First-principles data

Formula & Case & Theory & Remark & Initial-state In 1s binding-energy shift (relative to its element's mean in the defect-free film) [eV] & Initial-state In 1s binding-energy shift (relative to the same atom without the defect) [eV] \\
\hline
amorphous InGaZnO4 with a low mass density of 5.53 g cm⁻³ & In atom (bonded to 5 O; 3.66 Å from the defect) at an O vacancy holding one H (charge +1; as H on metal; the missing O was bonded to 3 Ga and 1 Zn; nearest metals Ga at 2.1 Å, Zn at 2.2 Å, Ga at 2.4 Å, Ga at 2.5 Å and Ga at 3.1 Å) & r2SCAN & not checked against measurements; a learned potential made the glass; the structure isn't a minimum in HSE06; without the cell's charged background, about 0.2 eV higher per unit of positive charge; with the core hole its sign may differ & 0.34 & 0.43 \\